Simulation summary

BEEF-vdW predicts that AgInAs$_2$ [P2/m] has a density of states within about 0.2 eV of the Fermi energy of 0.398 states/eV per atom. GFN1-xTB (tight binding) predicts that AlB4N5 [I-4m2] (at 10 GPa) has a computed E$_g$ of 4.1 eV. LDA gives MgPb$_3$S$_4$ [Amm2] a mean atomic volume of 23 Å^3/atom. r²SCAN+D4 gives Mg2S3O [P21] a computed E$_g$ of 2.0 eV. PET-OMat-S (machine-learned potential) predicts that ZnHg$_2$MgTe$_2$S$_2$ [Fmm2] has a v$_t$ (polycrystal) of 1.680 km/s and a Debye characteristic temperature from elastic data of 182.7 K. LDA gives Cd2GeSiAs4 [I-4] (at 6 GPa) (remark: without LO-TO splitting) an ω$_{max}$(Γ) of 417 cm⁻¹. GGA-PBEsol gives zinc-blende BeO (biaxial ε$_∥$ = -3%, (001) plane) an elastic strain energy of 15.43 meV atom⁻¹ and an average in-plane normal stress (+ tensile, − compressive) of -12.20 GPa. r²SCAN+rVV10 predicts that SnGeSi$_3$ [R3m] has a formation enthalpy of 0.1 eV/atom. MACE-MPA-0 (machine-learned potential) predicts that Hg2Zn2SeTe3 [P-4m2] (remark: without LO-TO splitting) has an ω$_{max}$(Γ) of 180 cm⁻¹. MACE-MPA-0 (machine-learned potential) predicts that ZrHfBa$_2$P$_4$ [P2/m] has a formation enthalpy of -1.1 eV/atom. DD-r²SCANH gives Cs2K2ZnBi2 [R-3m] a computed E$_g$ of 1.5 eV. HSE06 predicts that CdAgSr$_2$ [Amm2] has a computed E$_g$ of 0.0 eV. HSE12s gives Pb$_3$S$_2$Se [P4/mmm] a computed E$_g$ of 0.6 eV. r²SCAN predicts that Cs<sub>2</sub>ZnF<sub>5</sub> [P4/mmm] (-1% biaxial strain in the (001) plane) has an elastic strain energy of 0.318 meV atom⁻¹ and an average in-plane normal stress (+ tensile, − compressive) of -0.303 GPa. GGA-PBEsol gives Cu$_7$Ge [Fm$\bar{3}$m] an incompressibility of 158 GPa. SOGGA gives GaMn [P2$_1$3] (external pressure of 15 GPa) a density of states within about 0.2 eV of the Fermi energy of 0.796 states/eV per atom, a spin polarisation in the vicinity of the Fermi level of -13.64 % and a largest atomic spin magnetic moment of 1.666 μB.